reduced-density amorphous InGaZnO4 (ρ = 5.24 g cm⁻³), Zn atom (bonded to 4 O; 3.66 Å from the defect) at an O vacancy holding one H (charge +1; as H on metal; the missing O was bonded to 1 In, 1 Ga and 1 Zn; nearest metals Zn at 1.9 Å, In at 2.2 Å, Zn at 2.7 Å, Ga at 2.9 Å and In at 3.2 Å)
functional: DFT-r2SCAN
remark: not checked against measurements; a learned potential made the glass; without the cell's charged background, about 0.2 eV higher per unit of positive charge; with the core hole its sign may differ
initial-state contribution to the Zn 1s binding energy shift from the average over Zn atoms in the defect-free film: 0.51 eV
initial-state Zn 1s core-level shift (CLS) from the same atom's binding energy in the pristine structure: -0.01 eV